Calculated properties

When a substitutional zirconium impurity at the aluminum site (Zr(Al)) in alpha-Al₂O₃ (charge -1, spin 1, about C3 symmetry, nucleus: Zr with 6 O at 2.12 to 2.23 Å, part of the defect and with the most spin) is calculated with DD-PBE0 on HSE06 geometries (remark: not checked against measurements), the C_Q(⁹¹Zr) is -64.0 MHz.
When one Kr atom in borophosphosilicate glass with three B and two P to 14 Si (modelled as Si28B6P4O75) is calculated with rev-vdW-DF2 on r2SCAN+rVV10 geometries (remark: not checked against measurements; the glass is a bond-switching model; in some cells counted from a lower form of the glass), the median of E_TS − E_gas for permeation over 5 cells (TS: highest point of the easiest path through the glass, gas: free-gas reference state) is 1.59 eV and the median migration energy E_m of 5 model cells (deepest site to the peak of the lowest-barrier path across the glass) is 1.71 eV.
We ran PBEsol on HSE06 geometries on a gallium-on-nitrogen antisite defect (Ga(N)) in gallium nitride (GaN) (charge 0, spin 1, about C3v symmetry, nucleus: Ga with 4 Ga at 2.22 to 2.31 Å, part of the defect and with the most spin) (remark: the isotropic part lacks core polarization) and found that its gallium-69 contact hyperfine constant is -21.0 MHz and its b(⁶⁹Ga) (axial hf term, A∥ = a + 2b) is -63.2 MHz.
We ran dielectric-dependent range-separated hybrid r2SCAN on V_Ga in free-standing monolayer GaSe (remark: such values missed their lab check) and found that its charge-state transition level (-/2-) referenced to the VBM is 3.53 eV, its charge-state transition level (-/2-) under the CBM is 0.21 eV and its vacuum-referenced (-1/-2) charge transition level is -3.26 eV.
We ran harmonic transition-state theory on RPBE//rev-vdW-DF2 on the elementary step cyclo[C(CHCH)CHCHCHCH]* + O* -> cyclo[C(CHC)CHCHCHCH]* + OH* on the Ir(111) surface and found that its log10 of the forward rate constant in s⁻¹ at 200 °C, per site at unit coverages is -0.3, its log10 of the forward rate constant in s⁻¹ at 300 °C, per site at unit coverages is 2.1, its log10 of the forward rate constant in s⁻¹ at 400 °C, per site at unit coverages is 3.8 and its log10 of the site-normalized backward rate constant in s⁻¹ at unit coverages, 300 °C is 4.2.
When Mo on Nb's site in B-Nb2O5 [C2/c] is calculated with DD-RSH-CAM, the d_NN(Mo–O) at q = +1 is 1.69 Å, the off-center displacement of Mo (charge state +1) is 0.03 Å, the d_NN(Mo–O) at q = 0 is 1.69 Å, the off-center displacement of Mo (charge state 0) is 0.06 Å, the d_NN(Mo–O) at q = -1 is 1.82 Å and the off-center displacement of Mo (charge state -1) is 0.12 Å.
When an O atom (bonded to 4 In at 2.16 to 2.32 Å) in amorphous In-Zn oxide (In:Zn = 2:1) (defect-free, quenched sample 1) is calculated with HSE06 on r2SCAN geometries (remark: such values missed their lab check; a learned potential made the glass), the ¹⁷O C_Q is -2.14 MHz.
We ran HSE06 on wurtzite AlN with 4.17% In and 4.17% Y on the cation sublattice (stress-free, Al₄₄In₂Y₂N₄₈ SQS supercell, one configuration, monodomain) (remark: not checked against measurements) and found that its piezoelectric coefficient e33 is 1.58 C m⁻², its piezoelectric coefficient e31 is -0.62 C m⁻², its piezoelectric coefficient e15 is -0.34 C m⁻² and its clamped-film piezoelectric coefficient e31,f is -1.14 C m⁻².
We ran ωB97X-D3(BJ) on gaseous HfCl4(NCMe)⁻ (doublet, anion of: (acetonitrile)tetrachlorohafnium) and found that its Hirshfeld atomic charge of Hf is 0.56 e, its lowest Hirshfeld (stockholder) charge at any one chlorine centre is -0.35 e, its highest net charge on an individual chlorine atom from Hirshfeld population analysis is -0.27 e, its Hirshfeld charge on the acetonitrile ligand is -0.34 e, its Hirshfeld spin density on Hf is 0.14 and its lowest Hirshfeld spin population on a single Cl atom is 0.00.
We ran PBE0-D3(BJ)/SMD//B3LYP-D4 on Si nitride Si-N bond cleavage by HF₂⁻ (Si(NH₂)₂F-NHSiH₃ cluster, aqueous phase) (no further explicit waters, etchant at 1 mol/L, associative path) (remark: this method missed its lab check; with so few waters the separated reactants lie too high, so the etchant seems too reactive) and found that its ΔG_PC relative to isolated reactants (T = 25 °C) is -35.5 kJ mol⁻¹.
We ran PBE0-D3(BJ)//ωB97X-D3(BJ) on the C₂H₄⁺ + ScCl₃ + 2e⁻ fragmentation channel of gas-phase ScCl₃(C₂H₄) under electron impact (remark: not checked against measurements) and found that its thermodynamic energy threshold E_thr at 0 K is 11.04 eV.
We ran HSE06 on B on Si's site next to interstitial Fe in diamond cubic Si [Fd-3m] (charge +1, spin 2, about Cs symmetry, nucleus: Si with 1 B at 2.10 Å and 3 Si at 2.39 Å, 4.27 Å from the atom with the most spin) (remark: the isotropic part lacks core polarization) and found that its smallest-magnitude principal value of the ²⁹Si hyperfine tensor is -8.51 MHz, its median-magnitude eigenvalue of A(²⁹Si) is -8.63 MHz and its largest-magnitude principal value of the ²⁹Si hyperfine tensor is -12.2 MHz.